DFT results

DD-r2SCAN + one-dimensional multiphonon theory with HSE06 coupling gives substitutional Cd (Cd<sub>Si</sub>) in diamond cubic Si (net spin 1 μB at charge -1 and 0 μB at charge -2) (remark: the carrier changes its orbital on the way; from an extrapolated curve; other routes probably dominate; such values missed their lab check badly, and real capture can be far faster) a direct multiphonon capture cross-section at 300 K (hole capture at charge -2) of 9.4e-24 cm².
PBEsol on HSE06 geometries predicts that F on O's site next to F on O's site in theta-Al2O3 (C2/m) (charge -1, spin 1/2, on the O site with 3 Al at a mean 1.83 Å and the O site with 3 Al at a mean 1.79 Å, about C1 symmetry, nucleus: Al with 2 O at 1.83 to 1.87 Å, 1 F at 1.98 Å and 1 Al at 2.46 Å, with the most spin) has a net spin on the atom (in its Voronoi cell) of 0.254 electrons.
optB86b-vdW gives a parallel bilayer of GaS sliding from AbbA BccB to AbbA CaaC stacking (at +4% biaxial strain, sites lettered from the bottom, anions in capitals) (remark: not checked against measurements) a lattice constant (fixed at the lone layer's with this strain) of 3.736 Å, a change in the electrostatic potential step (vacuum above minus below) of 0.6 mV, a switchable 2D polarization (half the magnitude of the change in the vertical dipole per area) of 0.003 pC/m, a peak interlayer shear stress of 338 MPa, a 2D elastic constant C11 of one layer of 65.0 N/m and a 2D elastic constant C12 of one layer of 10.3 N/m.
HSE06 on r2SCAN+rVV10 geometries gives polar orthorhombic (Pca21) HfO<sub>2</sub> with Sc on 6.25% of the cation sites and W on 3.12% of the cation sites (stress-free, one quasi-random Hf29Sc2WO64 cell, uniform polarization reversal through the tetragonal structure) (remark: not checked against measurements) a switching barrier of 66.6 meV per formula unit.
optB88-vdW//rev-vdW-DF2 gives the reaction Ir(hfac)(CO)2* → Ir(hfac)(CO)* + CO* on Ir(211) precovered with 7.7 NH per nm² (1.82 nm² cell, hfac: hexafluoroacetylacetonate) (remark: the same calculation in rev-vdW-DF2 missed its lab check on clean surfaces' barriers; it binds differently on the clean surface) an energy of the transition state less that on the clean surface, both relative to the gas of 2.39 eV.
PBEsol on r2SCAN geometries gives the recoil ejection of InF from the surface of restructured form of amorphous InGaZnO<sub>4</sub> with OH, subsequently with OH swapped for F at 3.4/nm² (kick along the outward normal to the group InF as a whole, which has 4 In-O and 1 In-F bonds to the surface and whose In lies 1.99 Å below the highest atom, 1.16 nm² cell at 0 K) (remark: not checked against measurements; a learned potential made the glass) a frozen-atom removal energy (to take neutral InF far away with every atom frozen) of 7.72 eV.
r2SCAN predicts that cubic In<sub>2</sub>O<sub>3</sub> (space group Ia-3) in which Mo replaces 1.56% of the In atoms (4.8×10²⁰ cm⁻³) (periodic array of neutral dopants, site beside 6 O, at the undoped r2SCAN lattice, site symmetry -3, no spin-orbit coupling) (remark: not checked against measurements; another form is close in energy, and other methods may prefer it; dopant states pin the Fermi level, so the carrier count is an estimate) has a Fermi level above the conduction band edge (undoped host with as many electrons in rigid bands) of 0.478 eV and a density of states at the Fermi level (undoped host with as many electrons in rigid bands) of 6.2e+20 per eV per cm³.
r2SCAN gives a Se–vacancy defect pair (Se<sub>P</sub>–V<sub>In</sub>) in zincblende InP (F-43m, No. 216) (in its lowest form at each charge) (remark: the spin is unsure) a relaxation volume (charge 0) of -9.2 Å³, a slope of the formation energy with tensile biaxial strain in the (001) plane (charge 0, minimum over orientations) of 26 meV/%, a slope of the formation energy with tensile biaxial strain in the (001) plane (charge 0, maximum over orientations) of 40 meV/%, a slope of the formation energy with tensile strain under uniaxial stress along [110] (charge 0, minimum over orientations) of -5 meV/% and a slope of the formation energy with tensile strain under uniaxial stress along [110] (charge 0, maximum over orientations) of 36 meV/%.